1. reaction Ni(PF3)4(g) + 2 Al(CH3)2Cl(g) + 3/2 H2(g) → NiAl(s) + Al(CH3)Cl2(g) + 4 PF3(g) + 3 CH4(g): ωB97M(2) with measured sublimation enthalpies and rev-vdW-DF2's formation energy of the solid (remark: the same calculation in ωB97M-V missed its lab check) ΔH_298K for the reaction 0.88 eV
2. molybdenum growth via MoOCl3(gas) + 3/2 CH3OH(gas) → Mo(solid) + 3/2 HCHO(gas) + 1/2 O2(gas) + 3 HCl(gas): CCSD(T) with measured sublimation enthalpies ΔH_298K for the reaction 3.27 eV
3. the reaction Ti(CH3)2Cp2(g) + 2 SiH2I2(g) → TiSi2(s) + 12/5 CpH(g) + 4/5 H2(g) + 4 HI(g): ωB97M-V with measured sublimation enthalpies and rev-vdW-DF2's formation energy of the solid (remark: this method missed its lab check) ΔH_298K for the reaction 2.87 eV
4. reaction Ni(acac)2(g) + 5 AlH3(N(CH3)3)(g) → NiAl3(s) + 2 AlH2(acac)(g) + 5 N(CH3)3(g) + 11/2 H2(g), acac: acetylacetonate: ωB97M-V with measured sublimation enthalpies and rev-vdW-DF2's formation energy of the solid (remark: this method missed its lab check) ΔH_298K for the reaction -4.07 eV
5. deposition of MoSi2(s) from Mo(C6H6)2(g) and 4 Si2Cl6(g), releasing 2 C6H6(g) and 6 SiCl4(g): ωB97M(2) with measured sublimation enthalpies and rev-vdW-DF2's formation energy of the solid (remark: the same calculation in ωB97M-V missed its lab check) ΔH_298K for the reaction -3.61 eV
6. reaction Ta((CH3)3CN)(N(CH3)2)3(g) + 2 SiH3N(CH3)2(g) → TaSi2(s) + CH3C(CH2)CH3(g) + 4 CH3NCH2(g) + 2 HCN(g) + 15/2 H2(g): ωB97M-V with measured sublimation enthalpies and rev-vdW-DF2's formation energy of the solid (remark: this method missed its lab check) ΔH_298K for the reaction 7.92 eV
7. reaction 2 Ni(dmap)2(g) + 2 SiHCl3(g) → Ni2Si(s) + 4 CH3N(CH3)CH2C(CH3)O(g) + SiCl4(g) + 2 H2(g) + 2 HCl(g), dmap: 1-dimethylamino-2-propoxide: ωB97M(2) with measured sublimation enthalpies and rev-vdW-DF2's formation energy of the solid (remark: the same calculation in ωB97M-V missed its lab check) ΔH_298K for the reaction 3.10 eV
8. reaction Ir(CH2CHCH2)3(g) + 21/2 H2(g) → Ir(s) + 9 CH4(g): CCSD(T) with measured sublimation enthalpies ΔH_298K for the reaction -9.43 eV
9. the reaction 3 Rh(CH2CHCH2)(CO)2(g) + 8 SiH3Cl(g) → Rh3Si4(s) + 3 CH3CHCH2(g) + 4 SiCl2(g) + 6 CO(g) + 21/2 H2(g): ωB97M(2) with measured sublimation enthalpies and rev-vdW-DF2's formation energy of the solid (remark: the same calculation in ωB97M-V missed its lab check) ΔH_298K for the reaction 0.73 eV
10. reaction Co(CO)3(NO)(g) + 3/2 Al(CH3)2Cl(g) → CoAl(s) + 1/2 AlCl3(g) + HCN(g) + 4 CO(g) + 2 H2(g) + CH4(g): ωB97M-V with measured sublimation enthalpies and rev-vdW-DF2's formation energy of the solid (remark: this method missed its lab check) ΔH_298K for the reaction -1.08 eV
11. reaction TiCl4(g) + 52/9 [Al(CH3)2Cl]2(g) + 13/2 H2(g) → Al3Ti(s) + 13/9 Al(CH3)3(g) + 52/9 Al(CH3)Cl2(g) + 4/3 AlCl3(g) + 13 CH4(g): CCSD(T) with measured sublimation enthalpies and rev-vdW-DF2's formation energy of the solid ΔH_298K for the reaction -0.56 eV
12. reaction 2 CoCp2(g) + 5 Al(CH3)3(g) + 35/2 H2(g) → Co2Al5(s) + 10 C2H4(g) + 15 CH4(g): ωB97M(2) with measured sublimation enthalpies and rev-vdW-DF2's formation energy of the solid (remark: the same calculation in ωB97M-V missed its lab check) ΔH_298K for the reaction -10.08 eV